DFT results

## low-density non-crystalline InGaZnO4 (mass density 5.53 g/cm³), Zn atom (with a share of the trapped electrons; neighbours O at 1.94, 2.11 and 2.11 Å; nearest metal In at 2.57 Å; 3.01 Å from the defect) at interstitial H (charge -1; as a hydroxyl; nearest metals Ga at 2.4 Å, Zn at 2.5 Å, Ga at 2.7 Å, In at 2.9 Å and Zn at 3.0 Å)
HSE06 on r²SCAN geometries results
remark: such values missed their lab check; a learned potential made the glass; metals trap two of the electrons, and in HSE06 such forms are almost never as stable as charge +1; includes a lasting rearrangement of the glass; the sign means little, as η is near 1
⁶⁷Zn quadrupolar coupling constant C_Q: -32.4 MHz
ηQ: 0.88

## In-Ga-Zn oxide (amorphous, 1:1:2 metal atomic ratio), Zn atom (bonded to 5 O; 2.50 Å from the defect) at interstitial H (charge -1; as a hydroxyl; nearest metals Zn at 2.4 Å, Zn at 2.5 Å, In at 2.7 Å, Zn at 2.8 Å and Zn at 3.3 Å)
HSE06 on r²SCAN geometries results
remark: such values missed their lab check; a learned potential made the glass; metals trap two of the electrons, and in HSE06 such forms are almost never as stable as charge +1; includes a lasting rearrangement of the glass
⁶⁷Zn quadrupolar coupling constant C_Q: -33.7 MHz

## In-Ga-Zn oxide (amorphous, 1:1:4 metal atomic ratio), Zn atom (bonded to 4 O; 3.32 Å from the defect) at an O vacancy holding two H (charge +2; as one H on metal and a hydroxyl; the missing O was bonded to 4 Zn; nearest metals Zn at 2.0 Å, Zn at 2.3 Å, Zn at 2.3 Å, Zn at 2.3 Å and Zn at 3.5 Å)
LAK on r²SCAN geometries results
remark: such values missed their lab check; a learned potential made the glass
⁶⁷Zn quadrupolar coupling constant C_Q: 34.5 MHz

## indium zinc oxide (amorphous, 1 In per 3 Zn), Zn atom (bonded to 4 O; 3.98 Å from the defect) at an O vacancy holding two H (charge +2; as one H on metal and a hydroxyl; the missing O was bonded to 1 In and 3 Zn; nearest metals Zn at 1.9 Å, Zn at 1.9 Å, In at 2.4 Å, Zn at 2.5 Å and Zn at 3.0 Å)
LAK on r²SCAN geometries results
remark: such values missed their lab check; a learned potential made the glass
⁶⁷Zn quadrupolar coupling constant C_Q: -18.7 MHz

## In-Ga-Zn oxide (amorphous, 5:1:6 metal atomic ratio), Zn atom (bonded to 4 O; 3.32 Å from the defect) at an O vacancy holding one H (charge -1; as H on metal; the missing O was bonded to 1 In and 3 Zn; nearest metals Zn at 1.6 Å, Zn at 1.8 Å, In at 2.0 Å, Zn at 2.2 Å and Zn at 3.1 Å)
r2SCAN meta-GGA results
remark: such values missed their lab check; a learned potential made the glass; it may ionize in a larger cell; metals trap two of the electrons, and in HSE06 such forms are almost never as stable as charge +1
⁶⁷Zn quadrupolar coupling constant C_Q: 25.1 MHz
ηQ: 0.51

## In-Ga-Zn oxide (amorphous, 3:1:2 metal atomic ratio), Zn atom (bonded to 4 O; 3.94 Å from the defect) at an O vacancy (charge 0; the missing O was bonded to 2 In and 2 Zn; nearest metals Zn at 1.7 Å, In at 2.0 Å, Zn at 2.3 Å, In at 2.5 Å and In at 3.2 Å)
HSE06 on r²SCAN geometries results
remark: such values missed their lab check; a learned potential made the glass; it may ionize in a larger cell
⁶⁷Zn quadrupolar coupling constant C_Q: 19.9 MHz

## gallium zinc oxide (amorphous, 2 Ga per 1 Zn), Zn atom (bonded to 4 O; 2.79 Å from the defect) at interstitial H (charge -1; as a hydroxyl; nearest metals Zn at 2.4 Å, Zn at 2.5 Å, Zn at 2.6 Å, Zn at 2.8 Å and Ga at 2.8 Å)
HSE06 on r²SCAN geometries results
remark: such values missed their lab check; a learned potential made the glass; metals trap two of the electrons, and in HSE06 such forms are almost never as stable as charge +1; includes a lasting rearrangement of the glass
⁶⁷Zn quadrupolar coupling constant C_Q: 12.2 MHz

## indium zinc oxide (amorphous, 1 In per 1 Zn), Zn atom (bonded to 4 O and 1 H; to 4 O without the defect; 1.93 Å from the defect) at interstitial H (charge -1; as H on metal; nearest metals In at 1.8 Å, Zn at 1.9 Å, In at 2.5 Å, In at 2.8 Å and Zn at 2.8 Å)
HSE06 on r²SCAN geometries results
remark: such values missed their lab check; a learned potential made the glass; usually not the lowest form at this charge
⁶⁷Zn quadrupolar coupling constant C_Q: 16.0 MHz

## In-Ga-Zn oxide (amorphous, 1:3:2 metal atomic ratio), Zn atom (bonded to 4 O at 1.90 to 2.10 Å), defect-free, quenched sample 3
HSE06 on r²SCAN geometries results
remark: such values missed their lab check; a learned potential made the glass
⁶⁷Zn quadrupolar coupling constant C_Q: 15.3 MHz

## amorphous In-Ga-Zn oxide (In:Ga:Zn = 2:2:1), Zn atom (bonded to 4 O at 1.93 to 2.09 Å), defect-free, quenched sample 7
r²SCAN with semicore states results
remark: such values missed their lab check; a learned potential made the glass
⁶⁷Zn quadrupolar coupling constant C_Q: -19.3 MHz

## In-Ga-Zn oxide (amorphous, 4:2:3 metal atomic ratio), Zn atom (bonded to 4 O; 3.28 Å from the defect) at an O vacancy holding two H (charge +2; as one H on metal and a hydroxyl; the missing O was bonded to 4 In; nearest metals In at 2.1 Å, In at 2.3 Å, In at 2.6 Å, In at 2.6 Å and In at 3.3 Å)
r2SCAN meta-GGA results
remark: such values missed their lab check; a learned potential made the glass
⁶⁷Zn quadrupolar coupling constant C_Q: -19.1 MHz
ηQ: 0.74

## amorphous In-Ga-Zn oxide (In:Ga:Zn = 2:1:1), Zn atom (bonded to 4 O; 3.11 Å from the defect) at an O vacancy holding one H (charge -1; as H on metal; the missing O was bonded to 1 In and 2 Ga; nearest metals Ga at 1.9 Å, In at 2.0 Å, Ga at 2.7 Å, Zn at 3.1 Å and Zn at 3.3 Å)
r2SCAN meta-GGA results
remark: such values missed their lab check; a learned potential made the glass; it may ionize in a larger cell; metals trap two of the electrons, and in HSE06 such forms are almost never as stable as charge +1
⁶⁷Zn quadrupolar coupling constant C_Q: 28.3 MHz
ηQ: 0.34

## amorphous In-Zn oxide (In:Zn = 1:5), Zn atom (bonded to 4 O at 1.97 to 2.09 Å), defect-free, quenched sample 2
HSE06 on r²SCAN geometries results
remark: such values missed their lab check; a learned potential made the glass
⁶⁷Zn quadrupolar coupling constant C_Q: 21.6 MHz

## In-Ga-Zn oxide (amorphous, 5:1:3 metal atomic ratio), Zn atom (bonded to 4 O; 2.55 Å from the defect) at an O vacancy holding two H (charge +2; as one H on metal and a hydroxyl; the missing O was bonded to 3 In and 1 Ga; nearest metals Ga at 1.8 Å, In at 2.3 Å, In at 2.3 Å, In at 2.3 Å and In at 3.5 Å)
r2SCAN meta-GGA results
remark: such values missed their lab check; a learned potential made the glass
⁶⁷Zn quadrupolar coupling constant C_Q: 36.7 MHz
ηQ: 0.50

## amorphous In-Ga-Zn oxide (In:Ga:Zn = 1:2:1), Zn atom (bonded to 5 O at 1.88 to 2.48 Å), defect-free, quenched sample 1
LAK on r²SCAN geometries results
remark: such values missed their lab check; a learned potential made the glass
⁶⁷Zn quadrupolar coupling constant C_Q: 32.5 MHz

## indium zinc oxide (amorphous, 1 In per 2 Zn), Zn atom (bonded to 5 O at 2.00 to 2.12 Å), defect-free, quenched sample 2
LAK on r²SCAN geometries results
remark: such values missed their lab check; a learned potential made the glass
⁶⁷Zn quadrupolar coupling constant C_Q: -7.5 MHz

## gallium zinc oxide (amorphous, 5 Ga per 1 Zn), Zn atom (bonded to 5 O; 2.39 Å from the defect) at interstitial H (charge -1; as a hydroxyl; nearest metals Zn at 2.4 Å, Ga at 2.4 Å, Ga at 2.9 Å, Ga at 3.1 Å and Ga at 3.6 Å)
HSE06 on r²SCAN geometries results
remark: such values missed their lab check; a learned potential made the glass; metals trap two of the electrons, and in HSE06 such forms are almost never as stable as charge +1; includes a lasting rearrangement of the glass
⁶⁷Zn quadrupolar coupling constant C_Q: 9.3 MHz

## In-Ga-Zn oxide (amorphous, 2:1:2 metal atomic ratio), Zn atom (bonded to 4 O; 3.13 Å from the defect) at interstitial H (charge -1; as H on metal; nearest metals In at 1.9 Å, In at 2.0 Å, Zn at 3.1 Å, Zn at 3.2 Å and In at 3.3 Å)
LAK on r²SCAN geometries results
remark: such values missed their lab check; a learned potential made the glass; the structure isn't a minimum in HSE06; usually not the lowest form at this charge
⁶⁷Zn quadrupolar coupling constant C_Q: -20.9 MHz

## gallium zinc oxide (amorphous, 1 Ga per 2 Zn), Zn atom (bonded to 4 O; 3.30 Å from the defect) at an O vacancy holding one H (charge +1; as H on metal; the missing O was bonded to 2 Ga and 1 Zn; nearest metals Ga at 1.7 Å, Zn at 2.9 Å, Ga at 3.0 Å, Zn at 3.4 Å and Zn at 3.4 Å)
HSE06 on r²SCAN geometries results
remark: such values missed their lab check; a learned potential made the glass
⁶⁷Zn quadrupolar coupling constant C_Q: 37.2 MHz

## In-Ga-Zn oxide (amorphous, 3:2:1 metal atomic ratio), Zn atom (bonded to 4 O; 3.76 Å from the defect) at an O vacancy (charge 0; the missing O was bonded to 2 In and 1 Ga; nearest metals In at 1.7 Å, In at 1.8 Å, Ga at 2.4 Å, In at 3.0 Å and Ga at 3.4 Å)
LAK on r²SCAN geometries results
remark: such values missed their lab check; a learned potential made the glass
⁶⁷Zn quadrupolar coupling constant C_Q: 21.1 MHz

## In-Ga-Zn oxide (amorphous, 10:1:1 metal atomic ratio), Zn atom (bonded to 5 O; 3.48 Å from the defect) at an O vacancy holding one H (charge +1; as H on metal; the missing O was bonded to 4 In; nearest metals In at 2.0 Å, In at 2.3 Å, In at 2.6 Å, In at 2.7 Å and Ga at 3.4 Å)
LAK on r²SCAN geometries results
remark: such values missed their lab check; a learned potential made the glass
⁶⁷Zn quadrupolar coupling constant C_Q: 15.9 MHz

## In-Ga-Zn oxide (amorphous, 2:1:3 metal atomic ratio), Zn atom (bonded to 4 O; 3.47 Å from the defect) at an O vacancy holding one H (charge +1; as H on metal; the missing O was bonded to 2 In and 1 Zn; nearest metals Zn at 1.8 Å, In at 2.0 Å, In at 2.3 Å, In at 3.3 Å and Zn at 3.5 Å)
HSE06 on r²SCAN geometries results
remark: such values missed their lab check; a learned potential made the glass
⁶⁷Zn quadrupolar coupling constant C_Q: -15.7 MHz